r2SCAN+rVV10 gives a regular Al-O bond near the interface of amorphous Al2O3 on SnO(001) (1.5 Å into the amorphous Al2O3 from interface 1, total charge 0, reaction: Al-O + H2 → Al-H + H-O) (remark: one path at one site in one model; only H's modes are counted, with one too many at the saddle; not checked against measurements) a ΔZPE of the forward barrier for H of -0.002 eV, a zero-point energy contribution to the forward reaction barrier for deuterium of -0.001 eV, a ZPE correction to the reverse activation energy (H) of -0.130 eV, a ΔZPE‡_rev (D) of -0.092 eV, a ΔZPE of reaction for H of 0.129 eV and a reaction ZPE change, products minus reactants, with D of 0.091 eV.

r²SCAN gives an O vacancy near the interface of Al2O3 on Al0.25Ga0.75N(0001) (1.1 Å into the amorphous Al2O3 from interface 1, the Ga face, (0001), of Al0.25Ga0.75N against Al2O3, total charge 0, reaction: the O vacancy + H2 → 2 H on its cations) (remark: one path at one site in one model; the start was held apart, and is no minimum; a doubtful saddle; no saddle lies above both ends; only H's modes are counted; not checked against measurements) a ΔZPE of the forward barrier for H of 0.000 eV, a zero-point energy contribution to the forward reaction barrier for deuterium of 0.000 eV, a ZPE correction to the reverse activation energy (H) of -0.032 eV, a ΔZPE‡_rev (D) of -0.023 eV, a ΔZPE of reaction for H of 0.032 eV and a reaction ZPE change, products minus reactants, with D of 0.023 eV.

r²SCAN predicts that oxygen vacancy (V_O) close to the interface between amorphous Al<sub>2</sub>O<sub>3</sub> and amorphous SiO<sub>2</sub> (2.6 Å into the amorphous Al2O3 from interface 1, total charge +2, reaction: H in the O vacancy + H on a nearby anion → the vacancy + H2) (remark: one path at one site in one model; the H2 is bound to the site; only H's modes are counted, with one too many at the saddle; not checked against measurements) has a ΔZPE of the forward barrier for H of -0.080 eV, a zero-point energy contribution to the forward reaction barrier for deuterium of -0.057 eV, a ZPE correction to the reverse activation energy (H) of -0.018 eV, a ΔZPE‡_rev (D) of -0.012 eV, a ΔZPE of reaction for H of -0.063 eV and a reaction ZPE change, products minus reactants, with D of -0.044 eV.

r²SCAN predicts that a •Si≡O_3 centre near the Si(001)/SiO<sub>2</sub> interface (model 2) (2.6 Å into the amorphous SiO2 from interface 1, total charge 0, reaction: Si-H + H2S → Si-SH + H2) (remark: one path at one site in one model; only H's modes are counted; not checked against measurements) has a ΔZPE of the forward barrier for H of -0.104 eV, a zero-point energy contribution to the forward reaction barrier for deuterium of -0.073 eV, a ZPE correction to the reverse activation energy (H) of 0.030 eV, a ΔZPE‡_rev (D) of 0.021 eV, a ΔZPE of reaction for H of -0.133 eV and a reaction ZPE change, products minus reactants, with D of -0.094 eV.

r²SCAN gives an intact Si-O bond near the interface of amorphous SiO<sub>2</sub> on (-201) β-Ga<sub>2</sub>O<sub>3</sub> (1.7 Å into the amorphous SiO2 from interface 1, total charge 0, reaction: Si-O + H2O → Si-OH + H-O) (remark: one path at one site in one model; the bonds that change differ from those named; only H's modes are counted, with one too many at the saddle; not checked against measurements) a ΔZPE of the forward barrier for H of 0.006 eV, a zero-point energy contribution to the forward reaction barrier for deuterium of 0.004 eV, a ZPE correction to the reverse activation energy (H) of 0.072 eV, a ΔZPE‡_rev (D) of 0.051 eV, a ΔZPE of reaction for H of -0.066 eV and a reaction ZPE change, products minus reactants, with D of -0.046 eV.

r²SCAN predicts that a regular Al-O bond in the near-interface region of SiO<sub>2</sub> on the polar surfaces of Al<sub>0.25</sub>Ga<sub>0.75</sub>N (0.1 Å into the amorphous SiO2 from interface 1, the metal face, (0001), of Al0.25Ga0.75N against SiO2, total charge 0, reaction: Al-O + H2O → Al-OH + H-O) (remark: one path at one site in one model; may include a change elsewhere in the stack; only H's modes are counted, with one too many at the saddle; not checked against measurements) has a ΔZPE of the forward barrier for H of -0.024 eV, a zero-point energy contribution to the forward reaction barrier for deuterium of -0.017 eV, a ZPE correction to the reverse activation energy (H) of -0.018 eV, a ΔZPE‡_rev (D) of -0.013 eV, a ΔZPE of reaction for H of -0.005 eV and a reaction ZPE change, products minus reactants, with D of -0.004 eV.

r²SCAN gives a V_O defect in the vicinity of the interface between Al<sub>2</sub>O<sub>3</sub> and the In-terminated (001) surface of InP (1.1 Å into the amorphous Al2O3 from interface 1, the upper cation-terminated (001) face of InP against Al2O3, total charge +1, reaction: H in the O vacancy → the vacancy + H on a nearby anion) (remark: one path at one site in one model; the end is hardly a minimum; the products have a lower arrangement; the end differs between HSE06 and r2SCAN; only H's modes are counted, with one too many at the saddle; not checked against measurements) a ΔZPE of the forward barrier for H of 0.126 eV, a zero-point energy contribution to the forward reaction barrier for deuterium of 0.089 eV, a ZPE correction to the reverse activation energy (H) of -0.001 eV, a ΔZPE‡_rev (D) of -0.001 eV, a ΔZPE of reaction for H of 0.127 eV and a reaction ZPE change, products minus reactants, with D of 0.090 eV.

r²SCAN gives a Ga dangling bond with two As and one O back-bond near the Al<sub>2</sub>O<sub>3</sub>/Ga-terminated GaAs(001) interface (0.8 Å into the GaAs from interface 1, the upper cation-terminated (001) face of GaAs against Al2O3, total charge 0, reaction: among the atoms of Ga-H + HF, a step that breaks Ga-H, Al-O, Al-O, O-Al and F-H and forms Ga-O, O-Al, O-Al, Al-F, Al-F, Al-O, Al-O and H-H) (remark: one path at one site in one model; a more direct path may be much lower; the start is hardly a minimum; the products have a lower arrangement; only H's modes are counted, with one too many at the saddle; not checked against measurements) a ΔZPE of the forward barrier for H of 0.001 eV, a zero-point energy contribution to the forward reaction barrier for deuterium of 0.001 eV, a ZPE correction to the reverse activation energy (H) of 0.073 eV, a ΔZPE‡_rev (D) of 0.051 eV, a ΔZPE of reaction for H of -0.072 eV and a reaction ZPE change, products minus reactants, with D of -0.051 eV.

r²SCAN gives an In dangling bond (backed by two As and one O) near the interface of Al2O3 on In-terminated InAs(001) (0.7 Å into the InAs from interface 2, the lower cation-terminated (001) face of InAs against Al2O3, total charge 0, reaction: among the atoms of In• + HF, a step that breaks In-As and F-H and forms In-O, In-H and Al-F) (remark: one path at one site in one model; a more direct path may be much lower; only H's modes are counted; not checked against measurements) a ΔZPE of the forward barrier for H of -0.125 eV, a zero-point energy contribution to the forward reaction barrier for deuterium of -0.089 eV, a ZPE correction to the reverse activation energy (H) of -0.111 eV, a ΔZPE‡_rev (D) of -0.079 eV, a ΔZPE of reaction for H of -0.014 eV and a reaction ZPE change, products minus reactants, with D of -0.010 eV.

r²SCAN gives an O vacancy near the interface of SiO2 on relaxed Si0.25Ge0.75(001) (0.1 Å into the Si0.25Ge0.75 from interface 1, total charge 0, reaction: Si-Si + H2 → Si-H + H-Si) (remark: one path at one site in one model; may include a change elsewhere in the stack; the reactants have a lower arrangement; only H's modes are counted; not checked against measurements) a ΔZPE of the forward barrier for H of 0.008 eV, a zero-point energy contribution to the forward reaction barrier for deuterium of 0.006 eV, a ZPE correction to the reverse activation energy (H) of -0.079 eV, a ΔZPE‡_rev (D) of -0.056 eV, a ΔZPE of reaction for H of 0.087 eV and a reaction ZPE change, products minus reactants, with D of 0.062 eV.

r²SCAN predicts that an O vacancy near the interface of SiO<sub>2</sub> on Si<sub>0.5</sub>Ge<sub>0.5</sub>(001) strained to Si (5.7 Å into the amorphous SiO2 from interface 1, total charge 0, reaction: Si-Si + H2 → Si-H + H-Si) (remark: one path at one site in one model; the reactants have a lower arrangement; only H's modes are counted; not checked against measurements) has a ΔZPE of the forward barrier for H of -0.034 eV, a zero-point energy contribution to the forward reaction barrier for deuterium of -0.024 eV, a ZPE correction to the reverse activation energy (H) of -0.103 eV, a ΔZPE‡_rev (D) of -0.073 eV, a ΔZPE of reaction for H of 0.069 eV and a reaction ZPE change, products minus reactants, with D of 0.049 eV.

r²SCAN predicts that oxygen vacancy (V_O) close to the interface between amorphous HfO<sub>2</sub> and amorphous SiO<sub>2</sub> (1.4 Å into the amorphous SiO2 from interface 2, total charge +1, reaction: H in the O vacancy → the vacancy + H on a nearby anion) (remark: one path at one site in one model; an end point may not be fully relaxed; may include a change elsewhere in the stack; more than one step, with one saddle converged; the reactants have a lower arrangement; only H's modes are counted; not checked against measurements) has a ΔZPE of the forward barrier for H of -0.080 eV, a zero-point energy contribution to the forward reaction barrier for deuterium of -0.057 eV, a ZPE correction to the reverse activation energy (H) of -0.152 eV, a ΔZPE‡_rev (D) of -0.108 eV, a ΔZPE of reaction for H of 0.072 eV and a reaction ZPE change, products minus reactants, with D of 0.051 eV.

r²SCAN gives dangling bond on a silicon atom with two Si and one O nearest neighbors, in the vicinity of the HfSiO<sub>4</sub>/Si(001) interface (0.6 Å into the Si from interface 2, the lower (001) face of Si against HfSiO4, total charge 0, reaction: Si-H + H′2 → Si-H′ + HH′) (remark: one path at one site in one model; only H's modes are counted; the same calculation in HSE06 missed its lab check) a ΔZPE of the forward barrier for H of -0.049 eV, a zero-point energy contribution to the forward reaction barrier for deuterium of -0.034 eV, a ZPE correction to the reverse activation energy (H) of -0.009 eV, a ΔZPE‡_rev (D) of -0.006 eV, a ΔZPE of reaction for H of -0.040 eV and a reaction ZPE change, products minus reactants, with D of -0.028 eV.

r2SCAN+rVV10 predicts that a vacant S site near the amorphous HfO<sub>2</sub>/monolayer MoS<sub>2</sub> interface (1.5 Å into the monolayer MoS2 from interface 1, total charge +2, reaction: H in the S vacancy + H on a nearby anion → the vacancy + H2) (remark: one path at one site in one model; the H2 is bound to the site; only H's modes are counted; not checked against measurements) has a ΔZPE of the forward barrier for H of -0.065 eV, a zero-point energy contribution to the forward reaction barrier for deuterium of -0.046 eV, a ZPE correction to the reverse activation energy (H) of -0.107 eV, a ΔZPE‡_rev (D) of -0.076 eV, a ΔZPE of reaction for H of 0.042 eV and a reaction ZPE change, products minus reactants, with D of 0.030 eV.

r²SCAN predicts that a Si dangling bond (backed by three O) near the interface of SiO2 on Si0.75Ge0.25(110) strained to Si (4.3 Å into the amorphous SiO2 from interface 2, total charge 0, reaction: Si• + H2S → Si-SH + H) (remark: one path at one site in one model; the bonds that change differ from those named; an end point may not be fully relaxed; may include a change elsewhere in the stack; only one step of a longer route, starting from an intermediate; the reactants have a lower arrangement; only H's modes are counted, with one too many at the saddle; not checked against measurements) has a ΔZPE of the forward barrier for H of -0.112 eV, a zero-point energy contribution to the forward reaction barrier for deuterium of -0.080 eV, a ZPE correction to the reverse activation energy (H) of 0.095 eV, a ΔZPE‡_rev (D) of 0.068 eV, a ΔZPE of reaction for H of -0.208 eV and a reaction ZPE change, products minus reactants, with D of -0.147 eV.